r²SCAN with the RPA's correction gives a neutral O vacancy in MgSb2O6 (P42/mnm) a RPA-corrected vacancy formation energy of the most electronegative element of 4.27 eV. r²SCAN with the RPA's correction predicts that a neutral N-site vacancy in Y5ZrN6 (C2/m, #12) has a RPA-corrected vacancy formation energy of the most electronegative element of 4.17 eV. r²SCAN with the RPA's correction predicts that a neutral O-site vacancy in tristrontium diarsenate (R-3m, #166) has a RPA-corrected vacancy formation energy of the most electronegative element of 3.14 eV. r²SCAN with the RPA's correction gives a neutral O-site vacancy in Ag2GaAlO4 (P-3m1, #164) a RPA-corrected vacancy formation energy of the most electronegative element of 4.34 eV. r²SCAN with the RPA's correction gives a neutral N-site vacancy in Hf4ZrN5 (I4/m, #87) a RPA-corrected vacancy formation energy of the most electronegative element of 3.20 eV. r²SCAN with the RPA's correction predicts that a neutral O-site vacancy in rutile tin(IV) oxide has a RPA-corrected vacancy formation energy of the most electronegative element of 4.90 eV.